Computed values

B2 CsCl by GGA-PBE -> theoretical band gap 5.01 eV; vs expt.: band gap 8.1 eV
GeBrCl [No. 12] by rev-vdW-DF2 -> density 3.67 g/cm³, energy above competing phases 8 meV/atom
Ta3C2 [P63/mmc] by r²SCAN -> density 14.80 g/cm³, energy above competing phases 26 meV/atom, cohesive energy 8.50 eV/atom, states at Fermi level 0.23 per eV per atom
K2Sr(SO4)2 [R-3m] by r²SCAN+rVV10 -> net moment 0.00 μB/atom
PdPt₂Hg intermetallic [No. 166], NSP calculation by r²SCAN -> bulk modulus 191 GPa
zircon-type NpSiO₄ by GGA-PBE -> largest atomic moment 2.66 μB, magnetisation 0.45 T, lead of parallel spins over the best other order 11 meV per magnetic atom
holmium sulfide (Ho₂S₃) [No. 167] by the free ion's multiplets -> free f ion's effective moment at 300 K 10.5 μB
CaBePF [No. 129] by HSE -> theoretical least direct gap 2.04 eV
SrY2O4 [Fd-3m] by r²SCAN+U -> net moment 0.00 μB/atom
MgZr3Sb5 [P63/mcm] by r²SCAN -> density 7.18 g/cm³, energy above competing phases 234 meV/atom, cohesive energy 3.95 eV/atom, states at Fermi level 0.61 per eV per atom
hafnium iridium silicide (HfIrSi) [No. 189] by r²SCAN -> energy of formation -1.13 eV/atom
Sr2CdBi2 [Cmc21] by r²SCAN+rVV10 -> bulk modulus 31 GPa
D8m W₅Si₃ by r²SCAN -> density 14.58 g/cm³, energy above competing phases 20 meV/atom, cohesive energy 6.89 eV/atom, states at Fermi level 0.46 per eV per atom; vs expt.: density 14.5 g/cm³
cobalt protactinium oxide (CoPa₂O₆) [No. 139] by r²SCAN+U -> theoretical band gap 2.68 eV
zinc iron oxide (ZnFeO₂) [No. 33] by PBE+U -> net moment 0.00 μB/atom
V4NiB4H [Imm2] by r²SCAN -> shear modulus 186 GPa, Young's modulus 454 GPa